Relaxed structures from a DFT study of N2H4 adsorbed on bare Pd(111)

They can include metastable forms and reference structures, such as a clean host or a free molecule. Learned potentials proposed many of the starting structures, and made any amorphous part.

A slab (H4N2Pd64), relaxed in r2SCAN+rVV10 with the first 32 atoms held:
70
Lattice="11.0037 0 0 -5.5019 9.5295 0 0 0 24" pbc="T T F"
Pd 0 1.589 5
Pd 2.751 1.589 5
Pd 5.503 1.589 5
Pd 8.254 1.589 5
Pd -1.375 3.971 5
Pd 1.375 3.971 5
Pd 4.127 3.971 5
Pd 6.878 3.971 5
Pd -2.751 6.354 5
Pd 0 6.354 5
Pd 2.751 6.354 5
Pd 5.503 6.354 5
Pd -4.127 8.736 5
Pd -1.375 8.736 5
Pd 1.375 8.736 5
Pd 4.127 8.736 5
Pd 1.375 0.794 7.246
Pd 4.127 0.794 7.246
Pd 6.878 0.794 7.246
Pd 9.629 0.794 7.246
Pd 0 3.177 7.246
Pd 2.751 3.177 7.246
Pd 5.503 3.177 7.246
Pd 8.254 3.177 7.246
Pd -1.375 5.559 7.246
Pd 1.375 5.559 7.246
Pd 4.127 5.559 7.246
Pd 6.878 5.559 7.246
Pd -2.751 7.942 7.246
Pd 0 7.942 7.246
Pd 2.751 7.942 7.246
Pd 5.503 7.942 7.246
Pd 0.001 0.002 9.478
Pd 8.252 0.001 9.478
Pd -1.375 2.382 9.48
Pd 1.375 2.382 9.477
Pd 4.126 2.385 9.479
Pd 6.878 2.382 9.475
Pd -2.749 4.764 9.474
Pd -0.002 4.764 9.475
Pd 2.751 4.766 9.48
Pd 5.503 4.766 9.48
Pd -4.127 7.148 9.479
Pd 1.378 7.147 9.479
Pd 4.127 7.149 9.479
Pd -1.375 7.161 9.503
Pd -2.744 9.527 9.506
Pd -0.007 9.524 9.505
Pd 0.005 1.588 11.742
Pd 2.747 1.602 11.735
Pd 5.519 1.601 11.732
Pd 8.262 1.586 11.738
Pd -1.368 3.968 11.739
Pd 1.384 3.968 11.739
Pd 4.134 3.97 11.739
Pd 6.885 3.966 11.736
Pd -2.755 6.333 11.727
Pd 0.02 6.335 11.726
Pd 2.761 6.349 11.742
Pd 5.507 6.349 11.739
Pd -4.14 8.734 11.737
Pd 1.401 8.733 11.738
Pd 4.133 8.733 11.739
Pd -1.37 8.737 11.819
N -1.372 8.739 13.91
H -2.245 9.159 14.22
H -0.622 9.352 14.22
H -1.963 6.882 14.251
H -0.36 7.074 14.253
N -1.223 7.488 14.614

A slab (H4N2Pd64), relaxed in rev-vdW-DF2 with the first 32 atoms held:
70
Lattice="11.0752 0 0 -5.5376 9.5914 0 0 0 24.156" pbc="T T F"
Pd 0 1.599 5.033
Pd 2.769 1.599 5.033
Pd 5.539 1.599 5.033
Pd 8.308 1.599 5.033
Pd -1.384 3.997 5.033
Pd 1.384 3.997 5.033
Pd 4.154 3.997 5.033
Pd 6.923 3.997 5.033
Pd -2.769 6.395 5.033
Pd 0 6.395 5.033
Pd 2.769 6.395 5.033
Pd 5.539 6.395 5.033
Pd -4.154 8.793 5.033
Pd -1.384 8.793 5.033
Pd 1.384 8.793 5.033
Pd 4.154 8.793 5.033
Pd 1.384 0.799 7.293
Pd 4.154 0.799 7.293
Pd 6.923 0.799 7.293
Pd 9.692 0.799 7.293
Pd 0 3.198 7.293
Pd 2.769 3.198 7.293
Pd 5.539 3.198 7.293
Pd 8.308 3.198 7.293
Pd -1.384 5.595 7.293
Pd 1.384 5.595 7.293
Pd 4.154 5.595 7.293
Pd 6.923 5.595 7.293
Pd -2.769 7.994 7.293
Pd 0 7.994 7.293
Pd 2.769 7.994 7.293
Pd 5.539 7.994 7.293
Pd 8.302 0.003 9.537
Pd 11.072 0.003 9.537
Pd 1.38 2.399 9.537
Pd 4.15 2.401 9.538
Pd 6.919 2.398 9.535
Pd 9.688 2.399 9.541
Pd -0.006 4.798 9.537
Pd 2.765 4.798 9.54
Pd 5.535 4.798 9.541
Pd 8.305 4.795 9.533
Pd 1.383 7.195 9.538
Pd 4.15 7.196 9.54
Pd 6.917 7.195 9.538
Pd -1.386 7.208 9.562
Pd -2.764 9.589 9.565
Pd -0.011 9.588 9.563
Pd -0.002 1.6 11.813
Pd 2.758 1.614 11.804
Pd 5.547 1.612 11.803
Pd 8.309 1.599 11.81
Pd -1.384 3.996 11.812
Pd 1.385 3.996 11.811
Pd 4.154 3.998 11.81
Pd 6.923 3.994 11.807
Pd -2.779 6.378 11.794
Pd 0.012 6.378 11.802
Pd 2.771 6.392 11.813
Pd 5.535 6.393 11.811
Pd -4.173 8.794 11.806
Pd 1.402 8.79 11.806
Pd 4.153 8.792 11.81
Pd -1.384 8.796 11.895
N -1.4 8.789 14.005
H -1.304 6.829 14.349
H -2.82 7.434 14.348
H -0.441 8.973 14.322
H -1.976 9.581 14.313
N -1.87 7.614 14.707

A slab (H4N2Pd64), relaxed in vdW-DF2 with the first 32 atoms held:
70
Lattice="11.5682 0 0 -5.7841 10.0183 0 0 0 25.2312" pbc="T T F"
Pd 0 1.671 5.256
Pd 2.892 1.671 5.256
Pd 5.785 1.671 5.256
Pd 8.677 1.671 5.256
Pd -1.446 4.175 5.256
Pd 1.445 4.175 5.256
Pd 4.339 4.175 5.256
Pd 7.231 4.175 5.256
Pd -2.892 6.68 5.256
Pd 0 6.68 5.256
Pd 2.892 6.68 5.256
Pd 5.785 6.68 5.256
Pd -4.339 9.184 5.256
Pd -1.446 9.184 5.256
Pd 1.445 9.184 5.256
Pd 4.339 9.184 5.256
Pd 1.445 0.835 7.618
Pd 4.339 0.835 7.618
Pd 7.231 0.835 7.618
Pd 10.123 0.835 7.618
Pd 0 3.34 7.618
Pd 2.892 3.34 7.618
Pd 5.785 3.34 7.618
Pd 8.677 3.34 7.618
Pd -1.446 5.844 7.618
Pd 1.445 5.844 7.618
Pd 4.339 5.844 7.618
Pd 7.231 5.844 7.618
Pd -2.892 8.349 7.618
Pd 0 8.349 7.618
Pd 2.892 8.349 7.618
Pd 5.785 8.349 7.618
Pd 0 0.003 9.957
Pd 8.672 0.003 9.957
Pd 1.444 2.504 9.956
Pd 4.336 2.507 9.959
Pd 7.229 2.504 9.955
Pd 10.12 2.505 9.962
Pd -2.892 5.009 9.953
Pd -0.005 5.01 9.955
Pd 2.889 5.011 9.961
Pd 5.783 5.011 9.962
Pd -1.446 7.534 9.993
Pd 1.446 7.515 9.959
Pd 4.336 7.517 9.96
Pd 7.227 7.516 9.958
Pd -2.882 10.014 9.995
Pd -0.013 10.012 9.992
Pd 0 1.671 12.334
Pd 2.881 1.691 12.325
Pd 5.802 1.689 12.321
Pd 8.684 1.669 12.331
Pd -1.441 4.172 12.331
Pd 1.451 4.172 12.331
Pd 4.342 4.175 12.331
Pd 7.235 4.171 12.328
Pd -2.904 6.654 12.314
Pd 0.021 6.654 12.319
Pd 2.9 6.676 12.334
Pd 5.785 6.676 12.332
Pd -4.361 9.184 12.327
Pd 1.475 9.181 12.327
Pd 4.342 9.182 12.33
Pd -1.444 9.188 12.438
N -1.442 9.211 14.646
H -0.598 9.691 14.959
H -2.229 9.778 14.963
H -0.729 7.38 15.063
H -2.345 7.466 15.069
N -1.508 7.945 15.414

A slab (H4N2Pd64), relaxed in RPBE with the first 32 atoms held:
70
Lattice="11.2557 0 0 -5.6278 9.7477 0 0 0 24.5496" pbc="T T F"
Pd 0 1.625 5.114
Pd 2.814 1.625 5.114
Pd 5.629 1.625 5.114
Pd 8.443 1.625 5.114
Pd -1.406 4.062 5.114
Pd 1.407 4.062 5.114
Pd 4.221 4.062 5.114
Pd 7.036 4.062 5.114
Pd -2.814 6.5 5.114
Pd 0 6.5 5.114
Pd 2.814 6.5 5.114
Pd 5.629 6.5 5.114
Pd -4.221 8.936 5.114
Pd -1.407 8.936 5.114
Pd 1.407 8.936 5.114
Pd 4.221 8.936 5.114
Pd 1.407 0.812 7.412
Pd 4.221 0.812 7.412
Pd 7.035 0.812 7.412
Pd 9.85 0.812 7.412
Pd 0 3.25 7.412
Pd 2.814 3.25 7.412
Pd 5.629 3.25 7.412
Pd 8.443 3.25 7.412
Pd -1.407 5.686 7.412
Pd 1.406 5.686 7.412
Pd 4.221 5.686 7.412
Pd 7.035 5.686 7.412
Pd -2.814 8.124 7.412
Pd 0 8.124 7.412
Pd 2.814 8.124 7.412
Pd 5.629 8.124 7.412
Pd -0.003 0.004 9.688
Pd 8.436 0.003 9.688
Pd 1.403 2.437 9.687
Pd 4.217 2.441 9.688
Pd 7.031 2.438 9.686
Pd 9.845 2.439 9.692
Pd -2.816 4.877 9.687
Pd -0.006 4.876 9.687
Pd 2.809 4.876 9.691
Pd 5.625 4.876 9.692
Pd -1.41 7.332 9.726
Pd 1.406 7.312 9.688
Pd 4.217 7.314 9.691
Pd 7.03 7.312 9.689
Pd -2.807 9.744 9.723
Pd -0.017 9.741 9.725
Pd -0.004 1.627 11.998
Pd 2.801 1.642 11.987
Pd 5.638 1.643 11.984
Pd 8.442 1.626 11.995
Pd -1.409 4.06 11.996
Pd 1.406 4.061 11.995
Pd 4.218 4.064 11.995
Pd 7.034 4.061 11.993
Pd -2.827 6.479 11.985
Pd 0.01 6.48 11.982
Pd 2.814 6.498 11.998
Pd 5.623 6.498 11.995
Pd -4.245 8.936 11.986
Pd 1.426 8.936 11.989
Pd 4.219 8.936 11.995
Pd -1.412 8.936 12.134
N -1.46 8.998 14.303
H 4.557 0.152 14.592
H -2.443 9.01 14.587
H -1.179 7.085 14.79
H 0.175 7.97 14.805
N -0.802 7.98 15.123
